Calculated properties

crystal  space group  system  functional  remark  result
monoclinic HfO2  P21/c  Br on O's site, on the O site with 3 Hf neighbours at a mean 2.08 Å, net spin 0 μB at charge +1 and 1 μB at charge 0  HISS  the host also self-traps holes; such values missed their lab check  vertical emission energy for recombination of a valence band hole with the defect in charge state 0 4.91 eV
β-Ga2O3  C2/m  interstitial C, net spin 1 μB at charge +1 and 0 μB at charge 0, in a metastable form at charge +1  HISS  one charge is never the lowest (negative U); the host also self-traps holes; such values missed their lab check  vertical emission energy for recombination of a valence band hole with the defect in charge state 0 2.07 eV; vertical valence-band-to-defect transition energy, initial charge +1 4.88 eV
diamond cubic Si  -  Ir_i, spin-polarized, total moment 0 μB at charge state +1 and 1 μB at charge state 0  HISS  the spin is unsure; such values missed their lab check  vertical transition energy for radiative electron capture, initial charge state +1 0.82 eV; vertical electron photoionization energy of the defect in charge state 0 1.09 eV; vertical emission energy for recombination of a valence band hole with the defect in charge state 0 0.33 eV; vertical valence-band-to-defect transition energy, initial charge +1 0.60 eV
beta-Si3N4  -  Hg_Si, spin-polarized, total moment 2 μB at charge state 0 and 1 μB at charge state -1  HSE  such energies were too low in their lab check  vertical transition energy for radiative electron capture, initial charge state 0 4.22 eV; vertical electron photoionization energy of the defect in charge state -1 5.39 eV; vertical emission energy for recombination of a valence band hole with the defect in charge state -1 0.37 eV; vertical valence-band-to-defect transition energy, initial charge 0 1.55 eV
wurtzite GaN  P63mc  Mo on Ga's site, net spin 1 μB at charge +2 and 2 μB at charge +1  HISS  such values missed their lab check  vertical transition energy for radiative electron capture, initial charge state +2 1.96 eV; vertical electron photoionization energy of the defect in charge state +1 3.39 eV; vertical emission energy for recombination of a valence band hole with the defect in charge state +1 0.67 eV; vertical valence-band-to-defect transition energy, initial charge +2 2.10 eV
c-In2O3  -  Mo_In, at the In site with 6 O neighbors (average distance 2.19 Å), spin moment 1 μB in the +2 charge state and 2 μB in the +1 charge state, with the +2 charge state in a metastable structure  HISS  the host also self-traps holes; such values missed their lab check  vertical emission energy for recombination of a valence band hole with the defect in charge state +1 1.39 eV; vertical valence-band-to-defect transition energy, initial charge +2 3.47 eV
cubic GaP  -  Zn_Ga–O_P center, spin-polarized, total moment 0 μB at charge state 0 and 1 μB at charge state -1  DD-r2SCAN  one charge is never the lowest (negative U); such values missed their lab check  vertical transition energy for radiative electron capture, initial charge state 0 0.21 eV; vertical electron photoionization energy of the defect in charge state -1 1.13 eV; vertical emission energy for recombination of a valence band hole with the defect in charge state -1 1.23 eV; vertical valence-band-to-defect transition energy, initial charge 0 2.14 eV
monoclinic ZrO2  -  Te_O, at the O site with 4 Zr neighbors (average distance 2.21 Å), spin moment 1 μB in the +3 charge state and 0 μB in the +2 charge state, with the +2 charge state in a metastable structure  DD-r2SCAN  it has rearranged away from the named sites; one charge is never the lowest (negative U); such values missed their lab check  vertical transition energy for radiative electron capture, initial charge state +3 1.84 eV; vertical electron photoionization energy of the defect in charge state +2 4.38 eV
ordered Hf0.5Zr0.5O2  Pc  Cu_Hf, spin-polarized, total moment 2 μB at charge state -1 and 1 μB at charge state -2  DD-r2SCAN  the host also self-traps holes; such values missed their lab check  vertical emission energy for recombination of a valence band hole with the defect in charge state -2 0.84 eV; vertical valence-band-to-defect transition energy, initial charge -1 2.89 eV
hexagonal La2O3  -  Mn_La, spin-polarized, total moment 2 μB at charge state +4 and 1 μB at charge state +3  DD-r2SCAN  the spin is unsure; may be a broken-symmetry spin state; such values missed their lab check  vertical transition energy for radiative electron capture, initial charge state +4 3.89 eV
quartz (SiO2)  P3221  V_Si–V_O center, total magnetization (μB): 0 for q = +2, 1 for q = +1, metastable minimum for q = +1  HISS  one charge is never the lowest (negative U); such values missed their lab check  vertical transition energy for radiative electron capture, initial charge state +2 1.86 eV; vertical electron photoionization energy of the defect in charge state +1 6.95 eV; vertical emission energy for recombination of a valence band hole with the defect in charge state +1 2.02 eV; vertical valence-band-to-defect transition energy, initial charge +2 7.12 eV
4H-SiC  -  Cu_Si, hexagonal Si site, spin moment 2 μB in charge state -1 and 1 μB in charge state -2  r²SCAN  such energies were too low in their lab check  vertical transition energy for radiative electron capture, initial charge state -1 0.72 eV; vertical electron photoionization energy of the defect in charge state -2 1.22 eV; vertical emission energy for recombination of a valence band hole with the defect in charge state -2 1.39 eV; vertical valence-band-to-defect transition energy, initial charge -1 1.89 eV
InGaZnO4  P2/m  V_O–V_Ga center, cation-ordered structure, O site coordinated by 2 Ga + 2 Zn, average distance 1.99 Å, total magnetic moment 1 μB for q = +2 and 2 μB for q = +1, metastable configuration for q = +2  HSE  may be a broken-symmetry spin state; one charge is never the lowest (negative U); such energies were too low in their lab check  vertical transition energy for radiative electron capture, initial charge state +2 1.70 eV; vertical valence-band-to-defect transition energy, initial charge +2 1.32 eV
wurtzite AlN  P63mc  Si_N, spin-polarized, total moment 2 μB at charge state +3 and 3 μB at charge state +2  HISS  one charge is never the lowest (negative U); the spin is unsure; a lower electronic state was found; such values missed their lab check  vertical transition energy for radiative electron capture, initial charge state +3 2.28 eV; vertical electron photoionization energy of the defect in charge state +2 6.53 eV; vertical emission energy for recombination of a valence band hole with the defect in charge state +2 0.09 eV; vertical valence-band-to-defect transition energy, initial charge +3 4.34 eV
HfSiO4  I41/amd  V_Hf, spin-polarized, total moment 0 μB at charge state 0 and 1 μB at charge state -1  HSE  a lower electronic state was found; one charge is never the lowest (negative U); such energies were too low in their lab check  vertical transition energy for radiative electron capture, initial charge state 0 0.68 eV; vertical valence-band-to-defect transition energy, initial charge 0 6.56 eV